Crystal	Symmetry	Case	Method	Remark	Result
SrAgCrSe3	P21/m	neutral Se-on-Ag antisite, 24-atom cell	r²SCANh	doubtful: the moment doesn't fit the electron count, so bands are partly filled on this k-mesh	calculated energy of the lowest unoccupied state relative to the highest occupied state 0.000 eV; net magnetic moment of the simulation cell (spin only) 12 μB; maximum local spin moment 3.320 μB
Al₂Ba₃Sn₃	P2₁/m	neutral Ba monovacancy (V_Ba) (12-fold site), calculated in a cell of 32 atoms	HSE06	-	calculated energy of the lowest unoccupied state relative to the highest occupied state 0.000 eV; net magnetic moment of the simulation cell (spin only) 0.000 μB; maximum local spin moment 0.009 μB
Ba2LaRuO6	P-1	Ge substituting for O (site 2 of 3), 1 in 18	CAM-B3LYP	not the ground state	calculated energy of the lowest unoccupied state relative to the highest occupied state 4.208 eV; net magnetic moment of the simulation cell (spin only) 7 μB; maximum local spin moment 1.895 μB
MgO₃V	Cmcm	Ti-for-vanadium substitution (Ti_V), 1/6 substitution	GW (G₀W₀@r²SCAN)	-	calculated energy of the lowest unoccupied state relative to the highest occupied state 3.790 eV
ordered InP₀.₁₂₅As₀.₃₇₅Sb₀.₅	Pm	neutral As monovacancy (V_As) (site 3 of 3), calculated in a cell of 32 atoms	r2SCAN	-	calculated energy of the lowest unoccupied state relative to the highest occupied state 0.000 eV
ordered Ga₀.₈₇₅Al₀.₁₂₅P	Cm	neutral P monovacancy (V_P) (site 1 of 8), calculated in a cell of 32 atoms	PBEsol	-	calculated energy of the lowest unoccupied state relative to the highest occupied state 0.000 eV
AgBiCa	Cmc2₁	Pt-for-Ag substitution (Pt_Ag), 1/8 substitution	LDA	-	calculated energy of the lowest unoccupied state relative to the highest occupied state 0.000 eV
Cu2CdSnS2Se2	C2	Pb substituting for Sn, 1 in 4	PBE0+SOC	-	calculated energy of the lowest unoccupied state relative to the highest occupied state 1.351 eV
CaMo₆Te₆	P6̄	-	HSE06	-	calculated energy of the lowest unoccupied state relative to the highest occupied state 0.000 eV
stannite Cu2ZnSiTe4	I-42m	B-on-Zn substitution, on 1 of 4 sublattice sites	PBEsol+D3	-	calculated energy of the lowest unoccupied state relative to the highest occupied state 0.000 eV
triclinic Mg₂O₇V₂	-	As-for-O substitution (As_O) (site 2 of 7), dopant: As, 7.14%	GW (G₀W₀@r²SCAN)	-	calculated energy of the lowest unoccupied state relative to the highest occupied state 1.924 eV
AlIn₅Sb₆	P3m1	neutral Sb monovacancy (V_Sb) (site 2 of 6), calculated in a cell of 36 atoms	N12	-	calculated energy of the lowest unoccupied state relative to the highest occupied state 0.000 eV